HF attack on a SiF3-OGe(OH)3 cluster representing oxidized SiGe with Si–O bond rupture in aqueous medium, extra explicit waters: 3, etchant: 1 M, mechanism: associative
functional: r²SCAN-D4/SMD//B3LYP-D4
remark: this method missed its lab check; the change with temperature is unreliable
log10 of the Eyring rate per bond in s⁻¹ (80 °C, 1 mol/L of etchant): 7.9